Simulation summary

- K4 Pt1 Se5 (space group Pmma), no spin: r2SCAN+rVV10 volume 27.4 Å³ per atom